Calculated properties

Q: What does PET-MAD-S 1.6 (machine-learned potential) give for CaSF (space group C2/m)?
A: The shear modulus (Hill average) is 19.54 GPa, the Young's modulus (Hill average) is 53.22 GPa and the Poisson's ratio (Hill average) is 0.362.

Q: What does MACE-MPA-0 (machine-learned potential) give for Al3RhRu3Mo (space group Amm2)?
A: The shear modulus (Hill average) is 108.5 GPa, the Young's modulus (Hill average) is 282.0 GPa, the Poisson's ratio (Hill average) is 0.300, the longitudinal speed of sound in a polycrystal is 6.630 km/s, the transverse speed of sound in a polycrystal is 3.546 km/s and the elastic Debye temperature is 488.9 K.

Q: What does PET-MAD-S 1.6 (machine-learned potential) give for SnNaH (space group P21/m)?
A: The shear modulus (Hill average) is 12.31 GPa, the Young's modulus (Hill average) is 30.86 GPa, the Poisson's ratio (Hill average) is 0.254, the longitudinal speed of sound in a polycrystal is 3.186 km/s, the transverse speed of sound in a polycrystal is 1.831 km/s and the elastic Debye temperature is 217.7 K.

Task: estimate the EAM (force field) result for Ag3Cu3Pt2 (space group Fmmm).
Answer: shear modulus (Hill average) 49.53 GPa, Young's modulus (Hill average) 132.6 GPa, highest zone-centre vibration of the computed cell 234.8 cm⁻¹, Poisson's ratio (Hill average) 0.339, longitudinal speed of sound in a polycrystal 3.936 km/s and transverse speed of sound in a polycrystal 1.944 km/s